Computed values

- KSi<sub>3</sub>As<sub>2</sub>P (Pbam): r²SCAN volume 25.0 Å³/atom